Calculated properties

compound, symmetry, case, functional, reflectance at 589 nm [%], refractive index at 589 nm, extinction coefficient at 589 nm, refractive index at 193 nm, extinction coefficient at 193 nm
Ti₂TaAl₃, "Cmmm, No. 65", -1.2% [100] uniaxial strain, r2SCAN meta-GGA, 50.34, 2.924, 2.856, 2.170, 2.461